Ni4PdPt2 [#160], nonmagnetic calculation by BEEF-vdW => density of states N(E) averaged over approximately EF ± 0.4 eV 2.091 states/eV per atom
AlAs4Ga6N3 [#160] by GGA-PBEsol => density of states N(E) averaged over approximately EF ± 0.4 eV 0.100 states/eV per atom